First-principles data

Fe3Cd (Cmmm) | TM (remark: doubtful: a reported test of magnetic order or of stability may not show what is said of it) | net magnetic moment 1.86 μB per atom
Co2Fe3Pt (Cmmm, no. 65) | DFT (LDA) | net magnetic moment 1.73 μB per atom